First-principles data

Q: What does PBEsol (partly with r2SCAN force constants) + T-matrix and Boltzmann transport give for a rhenium substitutional on aluminum in alpha-alumina (R-3c, rhombohedral) (charge state +1, 3 unpaired electrons, free-carrier scattering neglected, defect concentration 1 × 10²⁰ cm⁻³, directionally averaged) (remark: the same calculation in r2SCAN missed its lab check on dopants that give free carriers; leaves out scattering by the defect's spin or reorientation; may not be converged in the phonon mesh)?
A: The lattice thermal conductivity at 300 K (with only the defect's mass change) is 25.9 W/(m K).

Task: estimate the r2SCAN + T-matrix and Boltzmann transport result for a carbon substitutional on gallium in zinc blende gallium phosphide (F-43m, cubic) (1×10²⁰ cm⁻³ of defects in the +1 charge state, neglecting phonon-carrier scattering) (remark: this method missed its lab check on dopants that give free carriers; the defect's scattering is probably a little low).
Answer: lattice thermal conductivity at 300 K (free paths limited by boundaries to 20 nm) 6.38 W/(m K), lattice thermal conductivity at 300 K (free paths limited by boundaries to 100 nm) 14.7 W/(m K) and lattice thermal conductivity at 300 K (free paths limited by boundaries to 1000 nm) 33.2 W/(m K)

Q: What does PBEsol (partly with r2SCAN force constants) + T-matrix and Boltzmann transport give for an interstitial boron atom in B3 aluminum arsenide (1×10²⁰ cm⁻³ of defects in the +1 charge state, neglecting phonon-carrier scattering) (remark: the same calculation in r2SCAN missed its lab check on dopants that give free carriers; the defect's scattering is probably a little low; from a small supercell, whose images affect the defect strongly; rough, as a distortion around the defect is nearly unstable; rough, as it relaxed to another structure than r2SCAN's; that move may be an artifact of one k-point)?
A: The lattice thermal conductivity at 300 K (free paths limited by boundaries to 20 nm) is 5.86 W/(m K), the lattice thermal conductivity at 300 K (free paths limited by boundaries to 100 nm) is 11.5 W/(m K) and the lattice thermal conductivity at 300 K (free paths limited by boundaries to 1000 nm) is 19.1 W/(m K).

Q: What does PBEsol (partly with r2SCAN force constants) + T-matrix and Boltzmann transport give for a vanadium substitutional on zinc in rhombohedral ZnInGaO4 (indium gallium zinc oxide) (R3m, rhombohedral) (ordered cell, q = +3, no phonon-electron scattering, n_def = 1e20 cm⁻³, isotropic average) (remark: the same calculation in r2SCAN missed its lab check on dopants that give free carriers; the defect's scattering is probably a little low; the real, disordered material conducts heat much less well)?
A: The lattice thermal conductivity at 300 K (free paths limited by boundaries to 20 nm) is 4.27 W/(m K), the lattice thermal conductivity at 300 K (free paths limited by boundaries to 100 nm) is 6.80 W/(m K) and the lattice thermal conductivity at 300 K (free paths limited by boundaries to 1000 nm) is 11.3 W/(m K).

Q: What does PBEsol (partly with r2SCAN force constants) + T-matrix and Boltzmann transport give for an interstitial nickel atom in zinc blende boron nitride (neutral point defects, number density 1·10²⁰ cm⁻³) (remark: the same calculation in r2SCAN missed its lab check; rough, as a distortion around the defect is nearly unstable)?
A: The lattice thermal conductivity at 300 K (free paths limited by boundaries to 20 nm) is 50.7 W/(m K), the lattice thermal conductivity at 300 K (free paths limited by boundaries to 100 nm) is 105 W/(m K) and the lattice thermal conductivity at 300 K (free paths limited by boundaries to 1000 nm) is 150 W/(m K).

Task: estimate the HSE06 (partly with r2SCAN force constants) + T-matrix and Boltzmann transport result for Nb on C's site in 3C-SiC (F-43m) (charge +1, Nb relaxed off the site, no free-carrier scattering, 1e20 defects/cm³) (remark: the same calculation in r2SCAN missed its lab check on dopants that give free carriers; the defect's scattering is probably a little low; may not be converged in the phonon mesh; from a small supercell, whose images affect the defect strongly).
Answer: lattice thermal conductivity at 300 K (with only the defect's force-constant change) 227 W/(m K)

Task: estimate the r2SCAN + T-matrix and Boltzmann transport result for a bismuth substitutional on gallium in wurtzite gallium nitride (charge state 0, defect concentration 1×10²⁰ cm⁻³, orientational average) (remark: this method missed its lab check).
Answer: lattice thermal conductivity at 300 K (free paths limited by boundaries to 20 nm) 16.1 W/(m K), lattice thermal conductivity at 300 K (free paths limited by boundaries to 100 nm) 33.4 W/(m K) and lattice thermal conductivity at 300 K (free paths limited by boundaries to 1000 nm) 52.3 W/(m K)

Task: estimate the HSE06 (partly with r2SCAN force constants) + T-matrix and Boltzmann transport result for a platinum substitutional on aluminum in wurtzite aluminum nitride (zero charge, 3 unpaired e⁻, directional avg.) (remark: the same calculation in r2SCAN missed its lab check; leaves out scattering by the defect's spin or reorientation).
Answer: lattice thermal conductivity at 300 K (1e17 defects/cm³) 336 W/(m K), lattice thermal conductivity at 300 K (1e18 defects/cm³) 318 W/(m K), lattice thermal conductivity at 300 K (1e19 defects/cm³) 257 W/(m K), lattice thermal conductivity at 300 K (1e20 defects/cm³) 122 W/(m K) and lattice thermal conductivity at 300 K (1e21 defects/cm³) 28.7 W/(m K)

Task: estimate the PBEsol (partly with r2SCAN force constants) + T-matrix and Boltzmann transport result for a phosphorus substitutional on boron in cubic boron arsenide (1×10²⁰ cm⁻³ of defects in the +2 charge state, neglecting phonon-carrier scattering) (remark: the same calculation in r2SCAN missed its lab check on dopants that give free carriers; from a small supercell, whose images affect the defect strongly).
Answer: lattice thermal conductivity at 300 K (with only the defect's mass change) 696 W/(m K) and lattice thermal conductivity at 300 K (with only the defect's force-constant change) 297 W/(m K)

Task: estimate the PBEsol (partly with r2SCAN force constants) + T-matrix and Boltzmann transport result for interstitial Si in zinc-blende InP (F-43m) (charge +2, no free-carrier scattering, 1e20 defects/cm³) (remark: the same calculation in r2SCAN missed its lab check on dopants that give free carriers; the defect's scattering is probably a little low).
Answer: lattice thermal conductivity at 300 K (with only the defect's force-constant change, as if it had no mass) 22.7 W/(m K)

Q: What does r2SCAN + T-matrix and Boltzmann transport give for an interstitial arsenic atom in β-silicon nitride (defect charge +2, spin moment 1 μB, 1×10²⁰ defects per cm³, phonon-electron scattering not included) (remark: this method missed its lab check on dopants that give free carriers; the defect's scattering is probably a little low; leaves out scattering by the defect's spin or reorientation; this method makes the pure crystal's conductivity far too high; rough, as an atom is too loosely held to be harmonic)?
A: The lattice thermal conductivity at 300 K (perpendicular to c) is 88.9 W/(m K) and the lattice thermal conductivity at 300 K (along c) is 192 W/(m K).

Task: estimate the HSE06 (partly with r2SCAN force constants) + T-matrix and Boltzmann transport result for Cd on C's site in C (Fd-3m) (charge -2, no free-carrier scattering) (remark: the same calculation in r2SCAN missed its lab check on dopants that give free carriers; rough, as it's largely extrapolated to long waves; from a small supercell, whose images affect the defect strongly).
Answer: lattice thermal conductivity at 300 K (1e21 defects/cm³) 124 W/(m K)

Task: estimate the HSE06 (partly with r2SCAN force constants) + T-matrix and Boltzmann transport result for an arsenic substitutional on zinc in wurtzite zinc oxide (P6_3mc, hexagonal) (defects of charge +3 at 1×10²⁰ cm⁻³, no scattering by free electrons or holes, mean over crystal directions) (remark: the same calculation in r2SCAN missed its lab check on dopants that give free carriers).
Answer: lattice thermal conductivity at 300 K (with only the defect's mass change) 53.8 W/(m K)

Q: What does HSE06 (partly with r2SCAN force constants) + T-matrix and Boltzmann transport give for an interstitial nitrogen atom in periclase (magnesium oxide) (1×10²⁰ cm⁻³ of defects in the -1 charge state, neglecting phonon-carrier scattering) (remark: the same calculation in r2SCAN missed its lab check on dopants that give free carriers; the defect's scattering is probably a little low)?
A: The lattice thermal conductivity at 300 K (with only the defect's force-constant change, as if it had no mass) is 40.1 W/(m K).

Task: estimate the PBEsol (partly with r2SCAN force constants) + T-matrix and Boltzmann transport result for a vacancy on O's site in rutile SnO2 (P42/mnm) (neutral, averaged over directions) (remark: the same calculation in r2SCAN missed its lab check; a lower structure may have been missed; this charge state may not be the stable one).
Answer: lattice thermal conductivity at 300 K (1e17 defects/cm³) 38.3 W/(m K), lattice thermal conductivity at 300 K (1e18 defects/cm³) 37.8 W/(m K), lattice thermal conductivity at 300 K (1e19 defects/cm³) 34.1 W/(m K), lattice thermal conductivity at 300 K (1e20 defects/cm³) 22.2 W/(m K) and lattice thermal conductivity at 300 K (1e21 defects/cm³) 8.41 W/(m K)

Task: estimate the HSE06 (partly with r2SCAN force constants) + T-matrix and Boltzmann transport result for a tungsten substitutional on boron in c-boron phosphide (1×10²⁰ cm⁻³ of defects in the -1 charge state, neglecting phonon-carrier scattering) (remark: the same calculation in r2SCAN missed its lab check on dopants that give free carriers; from a small supercell, whose images affect the defect strongly).
Answer: lattice thermal conductivity at 300 K (free paths limited by boundaries to 20 nm) 25.7 W/(m K), lattice thermal conductivity at 300 K (free paths limited by boundaries to 100 nm) 53.2 W/(m K) and lattice thermal conductivity at 300 K (free paths limited by boundaries to 1000 nm) 78.9 W/(m K)

Q: What does PBEsol (partly with r2SCAN force constants) + T-matrix and Boltzmann transport give for Mo on Al's site in zinc-blende AlP (F-43m) (charge +1, 2 unpaired electrons, no free-carrier scattering, 1e20 defects/cm³) (remark: the same calculation in r2SCAN missed its lab check on dopants that give free carriers; the defect's scattering is probably a little low; leaves out scattering by the defect's spin or reorientation)?
A: The lattice thermal conductivity at 300 K (with only the defect's force-constant change) is 64.1 W/(m K).

Task: estimate the HSE06 (partly with r2SCAN force constants) + T-matrix and Boltzmann transport result for a carbon substitutional on beryllium in wurtzite beryllium oxide (P6_3mc, hexagonal) (charge state +2, free-carrier scattering neglected, directionally averaged) (remark: the same calculation in r2SCAN missed its lab check on dopants that give free carriers; the defect's scattering is probably a little low).
Answer: lattice thermal conductivity at 300 K (1e17 defects/cm³) 382 W/(m K), lattice thermal conductivity at 300 K (1e18 defects/cm³) 376 W/(m K), lattice thermal conductivity at 300 K (1e19 defects/cm³) 327 W/(m K), lattice thermal conductivity at 300 K (1e20 defects/cm³) 188 W/(m K) and lattice thermal conductivity at 300 K (1e21 defects/cm³) 90.3 W/(m K)

Q: What does PBEsol (partly with r2SCAN force constants) + T-matrix and Boltzmann transport give for a hydrogen substitutional on nitrogen in wurtzite indium nitride (defects of charge +2 at 1×10²⁰ cm⁻³, no scattering by free electrons or holes, mean over crystal directions) (remark: the same calculation in r2SCAN missed its lab check on dopants that give free carriers; the defect's scattering is probably a little low; the host's gap nearly or wholly closes in this functional; rough, as an atom is too loosely held to be harmonic)?
A: The lattice thermal conductivity at 300 K (with only the defect's force-constant change) is 37.6 W/(m K).